formula  space group  system  theory  remark  surface energy γ [J m⁻²]  expt.
zinc-blende GaP  F-43m  (110) surface, 3.9 Å film  r²SCAN  doubtful: it includes the strain energy of another functional's geometry  0.70  surface energy 0.94 J/m² ((110) face, fracture energy, fracture experiments)
sphalerite zinc telluride  -  (110) face, 8.6 Å film  RPBE  doubtful: it includes the strain energy of another functional's geometry  0.19  surface energy 0.56 J/m² ((110) face, fracture energy, fracture experiments)
silicon dioxide  I41/amd  (100) face, 3.5 Å film  MACE-MPA-0 (machine-learned potential)  -  0.72  SiO2 (phase not stated): mean surface energy 0.307 J/m² (silica)
tetragonal silicon(IV) sulfide  I-42d  (110) face, 9.5 Å film  PBE+D3(BJ)  doubtful: it includes the strain energy of another functional's geometry  0.80  -
Co2Cu3  Immm  (001) face, 18.9 Å film  MACE-MPA-0 (machine-learned potential)  -  2.85  -
Ge2Si2TaTi  C2  (100) face, 8.5 Å film  PET-MAD-S 1.6 (machine-learned potential)  -  1.78  -
chalcopyrite magnesium silicon arsenide  -  (110) face, 4.2 Å film  PBE  -  0.52  -
NiPd  Pmmn  (001) face, 5.4 Å film  EAM (force field)  -  1.75  -
CHfW  P3m1  (11-20) face, 4.6 Å film  PET-OMat-S (machine-learned potential)  -  2.73  -
TiWGe2Si2  F222  (110) surface, 4.1 Å film  PBEsol  -  1.44  -
EuO  Fm-3m  (110) surface, 8.8 Å film  PBEsol  -  1.25  -
FeMnNi  I4mm  (110) face, 6.9 Å film  PBE  not the ground state  2.12  -
fcc gold  -  (111) face, 21.2 Å film  r²SCAN  doubtful: it includes the strain energy of another functional's geometry  0.78  Au (Fm-3m): mean surface energy 1.4 J/m² (solid-vapor)
N2OTi2Zr  I4mm  (110) face, 8.7 Å film  PBEsol  -  1.23  -
CoNi4  C2/m  (001) face, 15.7 Å film  PET-OMat-S (machine-learned potential)  -  2.43  -
B31 manganese monophosphide  -  (001) face, 11.7 Å film  SevenNet-0 (machine-learned potential)  -  1.60  -
ThCr2Si2-type As2BaRu2  -  (101) face, 7.9 Å film  PBEsol  doubtful: it includes the strain energy of another functional's geometry  1.49  -
rhombohedral Al4C3  R-3m  (11-20) surface, 5.0 Å film  PET-OMat-S (machine-learned potential)  -  1.93  -
NbO5V  Cm  (010) face, 5.6 Å film  SCAN  doubtful: it includes the strain energy of another functional's geometry  0.56  -
CoCuGeSi  Pmn21  (010) surface, 5.6 Å film  PBE  -  1.38  -
rutile TiO2  P42/mnm  (001) surface, 5.9 Å film  PBE  -  0.87  TiO2 (rutile, P42/mnm): mean surface energy 2.2 J/m² (calorimetry)
rock-salt zinc(II) oxide  Fm-3m  (110) face, 7.6 Å film  PBE  doubtful: it includes the strain energy of another functional's geometry  1.41  -
Al2As3Ga  Imm2  (010) face, 6.1 Å film  r²SCAN  -  0.93  -
sodium thiochromite  P-3m1  (11-20) face, 5.3 Å film  PBEsol  -  0.85  -
CuTi  P4/mmm  (110) face, 3.7 Å film  PET-MAD-S 1.6 (machine-learned potential)  -  1.87  -
Re3N  P-6m2  (11-20) surface, 4.2 Å film  LDA  doubtful: it includes the strain energy of another functional's geometry  4.11  -
B4 magnesia  -  (10-10) face, 14.3 Å film  SevenNet-0+D3(BJ) (machine-learned potential)  -  1.63  MgO (phase not stated): surface energy 1.2 J/m² (single crystal, effective cleavage initiation energy, approximate mean, precracked and tested at 77 K, double-cantilever beam cleavage)
BaBrCl  P4/nmm  (100) face, 12.3 Å film  PBEsol  doubtful: it includes the strain energy of another functional's geometry  0.29  -
brezinaite (Cr3S4)  -  (001) face, 16.2 Å film  PW91  -  1.41  -
NiPdSi  F-43m  (110) surface, 3.9 Å film  PBEsol  doubtful: it includes the strain energy of another functional's geometry  1.61  -
MoN2Ti2V  Imm2  (100) face, 8.0 Å film  PET-OMAD-S (machine-learned potential)  -  2.03  -
C3Ta2Ti  C2/m  (100) face, 13.2 Å film  PET-OMat-S (machine-learned potential)  -  1.42  -